Relaxed structures from a DFT study of the aqueous cleavage of the Si-O bond of Si(OSiH3)2(O⁻)-OSiH3 (a cluster model of SiO2 in an alkali) by water; 3 further explicit waters

They can include metastable forms and fragments. Learned potentials proposed many of the starting structures.

The reactants' complex (17 H, 8 O and 4 Si atoms, charge -1, singlet), relaxed in B3LYP-D4 in a continuum of water:
29
pbc="F F F"
O 0.214 0.281 -0.508
Si -0.683 -0.962 -0.103
O -0.945 -1.045 1.52
Si -0.612 -0.227 2.907
O -2.168 -0.947 -0.806
Si -3.242 0.103 -1.476
O -0.017 -2.402 -0.532
Si 1.437 -3.053 -0.937
O 2.63 0.526 0.565
O 1.751 2.992 1.624
O -0.581 2.747 0.053
O 0.929 0.495 -3.073
H -1.267 -0.947 4.024
H 0.851 -0.178 3.145
H -1.139 1.157 2.837
H -2.625 0.825 -2.615
H -4.403 -0.683 -1.957
H -3.698 1.09 -0.466
H 2.046 -2.307 -2.066
H 1.208 -4.46 -1.339
H 2.362 -3.014 0.222
H 1.725 0.39 0.156
H 2.687 -0.143 1.264
H 0.901 3.009 1.129
H 2.156 2.145 1.332
H -0.32 1.805 -0.171
H -1.367 2.658 0.612
H 1.509 -0.265 -3.225
H 0.66 0.411 -2.115

The products' complex (17 H, 8 O and 4 Si atoms, charge -1, singlet), relaxed in B3LYP-D4 in a continuum of water:
29
pbc="F F F"
O -0.975 0.615 0.288
Si 0.454 0.176 0.834
O 1.674 1.161 0.338
Si 2.285 2.081 -0.873
O 0.814 -1.333 0.264
Si 2.055 -2.356 -0.061
O -1.605 -0.288 -2.038
Si -0.38 -0.923 -2.929
O -3.124 0.002 1.693
O -1.575 -0.856 3.76
O 0.594 0.175 2.47
O -1.493 3.205 -0.109
H 3.209 1.275 -1.707
H 3.033 3.21 -0.27
H 1.197 2.615 -1.729
H 2.982 -2.433 1.098
H 2.813 -1.892 -1.249
H 1.494 -3.7 -0.329
H -0.796 -0.884 -4.354
H -0.088 -2.337 -2.57
H 0.874 -0.142 -2.767
H -3.591 -0.695 1.208
H -2.328 0.23 1.124
H -1.56 -1.824 3.79
H -2.235 -0.628 3.054
H -0.155 -0.228 2.979
H -1.371 0.062 -1.107
H -1.279 2.241 0.039
H -0.924 3.468 -0.847

An intermediate (17 H, 8 O and 4 Si atoms, charge -1, singlet), relaxed in B3LYP-D4 in a continuum of water:
29
pbc="F F F"
O 0.389 -0.941 1.223
Si -0.133 -0.326 -0.269
O -0.92 -1.362 -1.331
Si -2.504 -1.764 -1.499
O -1.632 0.149 0.488
Si -2.488 1.519 0.65
O 1.442 -0.784 -0.997
Si 1.786 -1.899 -2.138
O 0.156 1.287 -0.713
O 1.55 2.519 1.448
O 3.444 0.643 0.326
O 0.469 0.767 3.342
H -3.048 -2.425 -0.287
H -3.353 -0.595 -1.836
H -2.577 -2.728 -2.626
H -3.764 1.19 1.342
H -1.781 2.542 1.469
H -2.835 2.146 -0.655
H 1.366 -3.273 -1.754
H 1.189 -1.582 -3.463
H 3.265 -1.916 -2.308
H 0.932 1.369 -1.286
H 2.791 0.106 -0.178
H 0.975 2.247 0.702
H 1.189 2.004 2.206
H 2.893 1.321 0.77
H 1.273 -1.332 1.165
H 0.358 0.105 2.613
H -0.432 1.013 3.6

A reactant or product on its own (7 H, 4 O and 3 Si atoms, charge -1, singlet), relaxed in B3LYP-D4 in a continuum of water:
14
pbc="F F F"
O 1.334 -1.639 -1.552
Si 0.038 -1.098 -0.863
O -1.342 -1.68 -1.592
O -0.121 0.562 -0.859
Si 0.798 1.896 -1.117
O -0.104 -1.488 0.751
Si -0.352 -0.699 2.169
H -2.185 -1.409 -1.2
H 2.051 1.842 -0.322
H 0.012 3.083 -0.704
H 1.153 2.027 -2.554
H -0.247 -1.686 3.269
H 0.664 0.365 2.371
H -1.7 -0.076 2.202
